Calculated properties

| crystal | symmetry | theory | result |
|---|---|---|---|
| BaSrSi4O4N4 | P1 | DFT-r2SCAN | electron m* at 5° relative to the c axis 0.79 m0; me* at 12° from the (010) plane normal 1.7 m0; me* at 3° from the (100) plane normal 2.3 m0 |
| MgPdO3 | R3c | DFT-r2SCAN | effective mass of electrons in the (001) plane 1.2 m0; electron effective mass along c 2.2 m0 |
| Rb2AuH3 | C2/c | DFT-r2SCAN | electron m* at 14° relative to the c axis 0.32 m0; b-axis electron effective mass 0.68 m0; me* at 14° from the (100) plane normal 0.73 m0 |
| Rb4PdSi2O7 | P-1 | DFT-r2SCAN | electron mass 10° off the [011] direction 1.6 m0; me* at 11° from the (100) plane normal 7.1 m0 |
| C8H15Cl3HgN2 | Cc | r2SCAN+rVV10 | electron m* at 4° relative to the c axis 1.4 m0; b-axis electron effective mass 3.6 m0; me* at 4° from the (100) plane normal 12 m0 |
| Na2Ho2B2TeO10 | P21/c | DFT-r2SCAN | electron effective mass at 3° from c* 0.58 m0; b-axis electron effective mass 0.68 m0; conduction-band effective mass at 3° from the a axis 0.95 m0 |
| Ag2Cr3TaS8 | P1 | DFT-r2SCAN | b-axis electron effective mass 1.6 m0; conduction-band effective mass at 2° from the a axis 28 m0 |
| magnesium aluminum oxide | Imma | DFT-r2SCAN | conduction-band effective mass along a 0.37 m0; electron effective mass along c 0.41 m0; b-axis electron effective mass 0.41 m0 |
| lead(II) iodide | P63mc | r2SCAN+rVV10 | effective mass of electrons in the (001) plane 0.27 m0; electron effective mass along c 1.8 m0 |
| SrEuSi2N4 | I-4 | DFT-r2SCAN | effective mass of electrons in the (001) plane 2.1 m0; electron effective mass along c 1.2 m0 |
| α-dibismuth trimolybdenum dodecaoxide | - | DFT-r2SCAN | conduction-band effective mass at 2° from the a axis 1.5 m0; b-axis electron effective mass 3.0 m0; electron effective mass at 2° from c* 8.1 m0 |
| CaGe3S4 | Pm | r2SCAN+rVV10 | b-axis electron effective mass 0.21 m0; conduction-band effective mass at 7° from the a axis 0.24 m0; electron effective mass at 7° from c* 3.8 m0 |
| Ca2BrClF2 | P4mm | r2SCAN+rVV10 | effective mass of electrons in the (001) plane 0.54 m0; electron effective mass along c 1.4 m0 |
| NaLa2AlS5 | Cmc21 | DFT-r2SCAN | conduction-band effective mass along a 0.46 m0; electron effective mass along c 0.71 m0; b-axis electron effective mass 4.7 m0 |
| K2Ag2TiTe4 | C222 | r2SCAN+rVV10 | conduction-band effective mass along a 0.74 m0; b-axis electron effective mass 1.1 m0; electron effective mass along c 1.1 m0 |
| NaBiWMoO8 | I-4 | DFT-r2SCAN | effective mass of electrons in the (001) plane 2.6 m0; electron effective mass along c 2.2 m0 |
| PbFe2I8 | C2/m | r2SCAN+U+rVV10 | b-axis electron effective mass 3.5 m0; electron m* at 19° relative to the c axis 24 m0; me* at 19° from the (100) plane normal 40 m0 |
| Ag2GaAlSe4 | I-4 | r2SCAN+rVV10 | effective mass of electrons in the (001) plane 0.15 m0; electron effective mass along c 0.14 m0 |
| BaSn2S3 | P21/m | r2SCAN+rVV10 | conduction-band effective mass along a 0.21 m0; b-axis electron effective mass 2.5 m0; conduction-band effective mass normal to the (001) plane 9.7 m0 |
| Ga3O3N | Pm | DFT-r2SCAN | b-axis electron effective mass 0.26 m0; conduction-band effective mass normal to that direction 0.27 m0 |
| FeRu2(CO)6Cl6·8H2O | P-1 | r2SCAN+U+rVV10 | conduction-band effective mass at 13° from the a axis 7.8 m0; me* at 13° from the (010) plane normal 22 m0 |
| TlYV2O8 | I-4m2 | DFT-r2SCAN | effective mass of electrons in the (001) plane 2.1 m0; electron effective mass along c 0.91 m0 |
| Cs3GdF6 | I4/m | DFT-r2SCAN | effective mass of electrons in the (001) plane 0.50 m0; electron effective mass along c 0.60 m0 |
| TlPbDyCl6 | P-31c | r2SCAN+rVV10 | effective mass of electrons in the (001) plane 1.4 m0; electron effective mass along c 3.6 m0 |